Computed values

With r2SCAN+rVV10//rev-vdW-DF2, we obtain for the reaction CH3N* → CH3* + N* on Si-terminated NiSi2(111) (remark: the same calculation in rev-vdW-DF2 missed its lab check) an activation barrier from the adsorbed reactant of 2.25 eV.
Calculations on an O atom (bonded to 1 In, 1 Ga and 1 Zn; 2.81 Å from the defect) at an O vacancy (charge +2; the missing O was bonded to 1 Ga and 2 Zn; nearest metals Zn at 2.2 Å, Ga at 2.5 Å, Zn at 2.8 Å, Ga at 3.1 Å and Ga at 3.5 Å) in amorphous InGaZnO4 with r2SCAN (remark: not checked against measurements; a learned potential made the glass; without the cell's charged background, about 0.2 eV higher per unit of positive charge; with the core hole its sign may differ) yield an initial-state O 1s binding-energy shift (relative to its element's mean in the defect-free film) of 0.57 eV and an initial-state O 1s binding-energy shift (relative to the same atom without the defect) of 0.35 eV.
With PBE0-D3(BJ)//ωB97X-D3(BJ), we obtain for the gas-phase dissociative electron attachment e⁻ + GaMe2(NMe3) → GaMe2⁻ + NMe3 (remark: not checked against measurements) a thermochemical threshold energy at 0 K of -0.17 eV.
Calculations on the decomposition Ni(CH2CHCH2)* → Ni(CH2CCH2)* + H* over Ni-terminated δ-Ni2Si(100), indexed with b < a < c with RPBE//rev-vdW-DF2 (remark: this method puts whole depositions too far uphill) yield a reaction energy (each species adsorbed separately) of 0.71 eV.
With ωB97X-D3(BJ), we obtain for gaseous NbO(NH2)3 (name: triamidooxoniobium) (remark: a structure keeps a stray imaginary mode) a zero-point energy of 2.124 eV.
Calculations on the reaction O-H* + O-WCl4* → (O)2WCl3* + HCl (later ligand exchange; following O-H* + WCl5 → O-WCl4* + HCl; the grafted W is bonded to one O and one OH of the surface) on OH-terminated amorphous SiO2 (4.1 OH/nm²) (1.45 nm² cell) with RPBE//r2SCAN+rVV10 (remark: r2SCAN+rVV10 missed its lab check on barriers; a higher saddle may lie on the way; a lower path may exist; one patch of a glass that a learned potential made) yield an activation barrier of 0.58 eV, a reverse barrier (from the adsorbed products) of 0.10 eV and an overall barrier (largest rise from any state to a later one, desorption included) of 0.58 eV.
With PBEsol ΔSCF on r2SCAN geometries, we obtain for a Ga vacancy next to Si substituting for Ga in α-gallium mononitride (charge -2, atom: Si with 4 N at 1.69 to 1.81 Å, part of the defect) (remark: such values missed their lab check; the frozen core may make Si's shifts 10 to 20% too large) a core-level Si 2p binding-energy shift (relative to Si on Ga's site at charge +1) of -1.44 eV.
With r2SCAN+rVV10, we obtain for the reaction SiHCl3(g) → SiCl3* + H* (dissociative adsorption) at two neighbouring rebonded atoms at a step's foot (bare Si and bare Si) on clean Si(001)-2×1 with rebonded SB steps (4.73 nm² cell) (remark: a structure isn't fully relaxed; the steps were kept buckled, though a level form with spins is lower in some methods) a length of the new Si-Si bond in the product of 2.32 Å and a length of the new H-Si bond in the product of 1.49 Å.
With r2SCAN (VASP), we obtain for the Li interstitial at SF(4,1) on (0001) in carborundum (SiC) (P63mc, hexagonal) (4H polytype, Zhdanov numbers counted towards the Si face, charge +1, relative to its lowest site in the bulk on the polar fault's lower-energy side) (remark: not checked against measurements; uncertain by about 0.005 eV from the potential step across the fault) a site energy (4.1 Å from the fault's middle towards the anion face, beside 4 Si and 6 C) of 1.402 eV, a site energy (8.5 Å from the fault's middle towards the cation face, beside 4 Si and 6 C) of 1.454 eV, a site energy (9.1 Å from the fault's middle towards the anion face, beside 4 Si and 6 C) of 1.388 eV, a site energy (9.1 Å from the fault's middle towards the cation face, beside 4 C) of 0.068 eV and a site energy (11.2 Å from the fault's middle towards the anion face, beside 3 C) of 0.185 eV.
With optB88-vdW//rev-vdW-DF2, we obtain for the reaction MoO2(acac)2* → MoO2(CH3C(O)CHC(CH2)O)(acac)* + H* on Mo(321) (acac: acetylacetonate) (remark: the same calculation in rev-vdW-DF2 missed its lab check) an activation barrier from the adsorbed reactant of 0.19 eV and an energy of the transition state relative to the gas-phase reactant of -6.35 eV.
Calculations on an O vacancy near the interface of amorphous Al2O3 on bixbyite In2O3(001) (0.0 Å into the bixbyite In2O3 from interface 1, total charge +1, reaction: H in the O vacancy → the vacancy + H on a nearby anion) with r2SCAN + transition-state theory with a kT/h prefactor (remark: one path at one site in one model; the products have a lower arrangement; not checked against measurements) yield a log10 of the zero-point-corrected reverse rate per second (at 125 °C) of 1.9 and a log10 of the zero-point-corrected reverse rate per second (at 400 °C) of 6.6.
Calculations on the surface reaction TaNF(ads) → TaF(ads) + N(ads) on ε-TaN(10-11) with N termination with r2SCAN+rVV10//rev-vdW-DF2 (remark: this method puts whole depositions too far uphill) yield a reaction energy (each species adsorbed separately) of 1.03 eV.